DFT results

When Ca3Zn2As2H4 [I4/mmm] is calculated with G₀W₀@r²SCAN (with r²SCAN's spin-orbit coupling added), the calculated direct bandgap E_g,dir (G0W0 with SOC) is 2.23 eV and the calculated G0W0+SOC direct–fundamental gap difference is 0.52 eV.

When NbSeS2 [P-1] is calculated with G₀W₀@r²SCAN (with r²SCAN's spin-orbit coupling added), the calculated direct bandgap E_g,dir (G0W0 with SOC) is 1.28 eV and the calculated G0W0+SOC direct–fundamental gap difference is 0.29 eV.

When PbF2 [P63mc] is calculated with G₀W₀@r²SCAN (with r²SCAN's spin-orbit coupling added), the calculated direct bandgap E_g,dir (G0W0 with SOC) is 6.72 eV and the calculated G0W0+SOC direct–fundamental gap difference is 0.41 eV.

When BaHg2O2 [Cmcm] is calculated with G₀W₀@r²SCAN (with r²SCAN's spin-orbit coupling added), the calculated direct bandgap E_g,dir (G0W0 with SOC) is 3.18 eV and the calculated G0W0+SOC direct–fundamental gap difference is 0.26 eV.

We ran G₀W₀@r²SCAN (with r²SCAN's spin-orbit coupling added) on Li3YBi2S6 [P-3m1] and found that its calculated direct bandgap E_g,dir (G0W0 with SOC) is 1.69 eV and its calculated G0W0+SOC direct–fundamental gap difference is 0.02 eV.

We ran G₀W₀@r²SCAN on Na4CaP2 [R-3m] and found that its calculated direct bandgap E_g,dir (G0W0 with SOC) is 2.09 eV and its calculated G0W0+SOC direct–fundamental gap difference is 0.03 eV.

We ran G₀W₀@r²SCAN (with r²SCAN's spin-orbit coupling added) on Cs2CdO2 [I4/mmm] and found that its calculated direct bandgap E_g,dir (G0W0 with SOC) is 3.84 eV and its calculated G0W0+SOC direct–fundamental gap difference is 0.00 eV.

When PbIF [P4/nmm] is calculated with G₀W₀@r²SCAN (with r²SCAN's spin-orbit coupling added), the calculated direct bandgap E_g,dir (G0W0 with SOC) is 3.05 eV and the calculated G0W0+SOC direct–fundamental gap difference is 0.00 eV.

When LiBi2NbO6 [R3] is calculated with G₀W₀@r²SCAN (with r²SCAN's spin-orbit coupling added), the calculated direct bandgap E_g,dir (G0W0 with SOC) is 4.02 eV and the calculated G0W0+SOC direct–fundamental gap difference is 0.06 eV.

We ran G₀W₀@r²SCAN (with r²SCAN's spin-orbit coupling added) on InS [P63/mmc] and found that its calculated direct bandgap E_g,dir (G0W0 with SOC) is 2.04 eV and its calculated G0W0+SOC direct–fundamental gap difference is 0.00 eV.

When Sr8H8I5Br3 [P4mm] is calculated with G₀W₀@r²SCAN (with r²SCAN's spin-orbit coupling added), the calculated direct bandgap E_g,dir (G0W0 with SOC) is 5.51 eV and the calculated G0W0+SOC direct–fundamental gap difference is 0.11 eV.

When Mg2HgTe3 [Imm2] is calculated with G₀W₀@r²SCAN (with r²SCAN's spin-orbit coupling added), the calculated direct bandgap E_g,dir (G0W0 with SOC) is 2.25 eV and the calculated G0W0+SOC direct–fundamental gap difference is 0.00 eV.